Mg2Zn3O5 in Imm2, -0.75% biaxial strain in the (001) plane by PBEsol → atomic volume 12 A^3/atom
F2 Ge2 O1 in C2/m, #12 by r2SCAN+rVV10 → mass per unit volume 4.277 g/cc, avg. NN distance rNN 1.912 Å, lattice parameter along the a axis 8.625 Å, unit-cell parameter b 7.672 Å, cell parameter along the c axis 4.755 Å, angle between the a and c axes of the conventional cell 100.4 degrees
N3 Nb2 Ti1 in P-3m1, #164 by PBEsol → N(E) within ~0.2 eV of EF 0.427 states/eV per atom
MgFeCr4O8 in Imm2 by SevenNet-0 (machine-learned potential) (remark: doubtful) → bulk elastic modulus 154 GPa